rutile-phase GeO₂ (space group P42/mnm) with 6.25% of the Ge atoms replaced by Mo (2.2×10²¹ cm⁻³), neutral dopants arranged periodically, fixed undoped r2SCAN cell, without spin-orbit interaction
functional: LAK on r²SCAN geometries
remark: not checked against measurements
theoretical ⟨EIB⟩ − EV of the lowest majority-spin gap impurity band: 0.96 eV
theoretical bottom of the lowest in-gap impurity band (majority spin) above the VBM: 0.85 eV
theoretical top of the lowest majority-spin impurity band in the gap above the valence band edge: 1.03 eV
occupation of the lowest in-gap majority-spin impurity band: 100 %
percentage of the lowest majority-spin impurity band in the gap residing on Mo: 79 %
molybdenum-neighbour weight of the lowest majority-spin impurity band in the gap: 7 %

β-Ga₂O₃ (space group C2/m) doped with 1.6×10²¹ cm⁻³ Mn (4.17% substitution on the Ga sublattice), r2SCAN cell dimensions of the dopant-free crystal, periodic neutral dopants on 6-coordinate sites with O ligands, local point group m, spin-orbit effects excluded
functional: LAK on r²SCAN geometries
remark: not checked against measurements; another form is close in energy, and other methods may prefer it
theoretical ⟨EIB⟩ − EV of the lowest majority-spin gap impurity band: 1.74 eV
theoretical bottom of the lowest in-gap impurity band (majority spin) above the VBM: 1.68 eV
theoretical top of the lowest majority-spin impurity band in the gap above the valence band edge: 1.81 eV
occupation of the lowest in-gap majority-spin impurity band: 100 %
percentage of the lowest majority-spin impurity band in the gap residing on Mn: 59 %
manganese-neighbour weight of the lowest majority-spin impurity band in the gap: 33 %